{"compound": "tetragonal LaAu₂GaSi", "space_group": "P4/nmm", "system": "(100) slab, 8.7 Å thick", "method": "DFT-HSE06", "calculated band gap [eV]": 0.0}
{"compound": "hexagonal TiAl₂", "space_group": "P6₃/mmc", "system": "Mn_Ti, 1 out of 12", "method": "DFT-HSE06", "remark": "doubtful: the cells may be in different spin or electronic states, so their differences needn't come from the stated change", "density of states within about 0.4 eV of the Fermi level [states/eV per atom]": 0.235}
{"compound": "hexagonal SrPdAs", "space_group": "P6₃/mmc", "method": "HSE12s", "remark": "doubtful", "density of states within about 0.4 eV of the Fermi level [states/eV per atom]": 0.342}
{"compound": "AgCrO3F", "space_group": "C2/m", "system": "sheet, 2 layers", "method": "HSEsol", "remark": "doubtful", "hole mass (harmonic mean over directions) [m_e]": 4.658}
{"compound": "orthorhombic TaIr₅", "space_group": "Cmmm", "system": "neutral V_Ir (site 2 of 3), supercell of 36 atoms, under tantalum-rich conditions", "method": "DFT-HSE06", "remark": "doubtful: it includes the strain energy of another functional's geometry", "formation energy [eV]": 2.2}
{"compound": "hcp Al", "space_group": "P63/mmc", "system": "Sn substituting for Al, 1 in 48", "method": "MACE-MPA-0 (machine-learned potential)", "substitution energy [eV]": 0.7}
{"compound": "monoclinic ZnHg₃Ge₂Te₈", "space_group": "C2", "method": "DFT-PBEsol", "energy of mixing from Hg2GeTe4 and Zn2GeTe4 in the I-4 structure [meV/atom]": 8.540}
{"compound": "tetragonal NiAu₃", "space_group": "P4/mmm", "system": "(110) slab, 4.1 Å thick", "method": "DFT-HSE06", "remark": "doubtful: it includes the strain energy of another functional's geometry", "surface energy [J/m2]": 0.8}
{"compound": "tetragonal Nb₂Rh", "space_group": "I4/mcm", "system": "(101) slab, 8.0 Å thick", "method": "DFT-HSE06", "work function [eV]": 4.3}
{"compound": "monoclinic In₃Al₂P₅", "space_group": "C2/m", "method": "DFT-PBEsol", "formation energy [eV/atom]": -0.1}
{"compound": "cubic TiRhCuAl", "space_group": "F4̄3m", "system": "Si_Al, 1 out of 8", "method": "DFT-r2SCAN", "substitution energy [eV]": 0.3}
{"compound": "SrY3Zn4", "space_group": "P4/mmm", "system": "neutral Sr-on-Y antisite (site 1 of 3), 32-atom cell", "method": "DFT-PBEsol", "density of states within about 0.4 eV of the Fermi level [states/eV per atom]": 0.794}